First-principles data

(2×1) Si0.5Ge0.5(100) with one hydrogen atom chemisorbed on each atom of the surface dimers, etch step (*Si)2SiF2 + HF(g) → (*Si)SiF3 + *SiH (HF breaking the Si-Si back bond; once the site has reacted with 1 HF), initial coordination shell of Si: two F at 1.60 and 1.61 Å, two Si at 2.34 and 2.35 Å, rupture of the 2.35 Å bond, supercell area 1.22 nm² | transition-state theory on r2SCAN+rVV10 (remark: this method missed its lab check on barriers; a lower path may exist; one random arrangement of the alloy) | log₁₀[r(1 Torr, 25 °C)/s⁻¹] for reaction from the gas phase (r per free site) -15.9 | log₁₀[r(1 Torr, 250 °C)/s⁻¹] for reaction from the gas phase (r per free site) -7.8 | log₁₀[r(1 Torr, 600 °C)/s⁻¹] for reaction from the gas phase (r per free site) -3.4 | log base 10 of the per-second reaction rate constant of the adsorbed species at 25 °C -11.4 | log base 10 of the per-second reaction rate constant of the adsorbed species at 250 °C -1.4 | log base 10 of the per-second reaction rate constant of the adsorbed species at 600 °C 4.0
reaction SiF* + H* → HF* + Si* on Si-terminated C54-TiSi2(111) | harmonic transition-state theory on r2SCAN+rVV10//rev-vdW-DF2 (remark: the same calculation in rev-vdW-DF2 missed its lab check on barriers; a lower path, on which other bonds change too, may exist) | log10 of the forward rate coefficient in s⁻¹ per surface site at 200 °C, for unit coverages of the reactants -6.6 | log10 of the forward rate coefficient in s⁻¹ per surface site at 300 °C, for unit coverages of the reactants -3.1 | log10 of the forward rate coefficient in s⁻¹ per surface site at 400 °C, for unit coverages of the reactants -0.7
amorphous In-Ga mixed oxide with a molar In-to-Ga ratio of 2:1, O atom (bonded to 2 In and 1 Ga at 1.83 to 2.11 Å), melt-quench model no. 2, without defects | r2SCAN (remark: such values missed their lab check; a learned potential made the glass) | nuclear quadrupole coupling constant C_Q of ¹⁷O 4.45 MHz | electric field gradient asymmetry parameter 0.46
clean Si(111)-2×2 with adatoms, neutral Sb atom on Si's site, 1.54 nm² cell | r2SCAN+rVV10 (remark: this method missed its lab check) | segregation energy from the sixth atomic layer to an adatom's place (negative if favourable) -1.55 eV | segregation energy from the sixth atomic layer to the top atomic layer (a site that bears an adatom) (negative if favourable) -1.01 eV | segregation energy from the sixth atomic layer to the top atomic layer (a threefold site) (negative if favourable) -1.60 eV | subsurface segregation energy from layer 6 to layer 2, negative if favored -0.66 eV | E_seg(6→3), negative = favourable -0.35 eV
non-crystalline SiO2 with 4.1 surface OH groups per square nanometer, reaction O-[C3H9Si]* + HfCp2Me2 → O-Hf(C5H5)2Me* + [C3H9Si]Me (HfCp2Me2 = bis(cyclopentadienyl)dimethylhafnium) at a full inhibitor layer of (dimethylamino)trimethylsilane (bound by SiMe3(NMe2) + H* → SiC3H9* + C2H7N; 2.8 per nm²), less one molecule per cell,, 1.45 nm² supercell, gas pressure 10 Pa | transition-state theory on HSE06-D3(BJ)//r2SCAN+rVV10 (remark: not checked against measurements; an unconfirmed saddle; one patch of a glass that a learned potential made; the slab has a lower form; with estimated vibrations) | log k (base 10, k in s⁻¹) for the surface reaction from the adsorbed state at 250 °C -8.5
wurtzite GaN with Sc on 33.3% of the cation sites, with the dopants confined to every second basal plane, stress-free, Ga32Sc16N48 cell | PBEsol (remark: the same calculation in r2SCAN+rVV10 missed its lab check) | ε_∞ perpendicular to c 6.38 | ε_zz^∞ (z ∥ c) 6.37
ruthenium–lead neutral-atom pair in isolation, lowest state found, E(AB) − E(A) − E(B) | scalar-relativistic r2SCAN (remark: not checked against measurements; lacks spin-orbit coupling, which matters here) | interatomic potential at 1.8 Å 7.702 eV | interatomic potential at 2 Å 1.061 eV | interatomic potential at 2.2 Å -1.615 eV | interatomic potential at 2.4 Å -2.468 eV
hydroxylated MgO(111), with 13.1 bridging OH per nm², etch step *Mg + *OH + HCl(g) → *Mg-Cl + H2O(g) (HCl turning OH into H2O), computational cell spanning 0.91 nm² in the surface plane | RPBE//r2SCAN+rVV10 (remark: not checked against measurements) | overall reaction energy (isolated reactants to isolated products) -0.25 eV | adsorbed product complex energy with respect to the isolated reactants -0.44 eV | desorption energy E_des of the volatile product 0.19 eV